Computed values

With RPBE, we obtain for the Σ = 3 (111) symmetric tilt boundary about [11̄0] in bcc molybdenum decorated with interstitial nitrogen (GB coverage of one N atom per 0.17 nm², uniaxial strain along the GB normal at 0 K with no lateral strain, 30-site bicrystal supercell, shortest dimension 4.5 Å, 14 Å between GBs, zero strain at the solute-free bicrystal length, positive in tension) a normal stress (at 0% strain) of -4.0 GPa, a normal stress (at 3% strain) of 7.0 GPa, a normal stress (at 6% strain) of 15.4 GPa, a normal stress (at 9% strain) of 21.8 GPa, a normal stress (at 12% strain) of 23.2 GPa and a normal stress (at 15% strain) of 26.7 GPa.

Calculations on a perfect crystal of fcc Cu (tension normal to (210) at 0 K, lateral lattice fixed, no shear, smallest cell so no slip is possible, tensile stress positive) with r2SCAN yield a normal stress (at 31.5% strain) of 22.7 GPa, a normal stress (at 33% strain) of 22.6 GPa, a normal stress (at 36% strain) of 22.5 GPa and a normal stress (at 39% strain) of 22.4 GPa.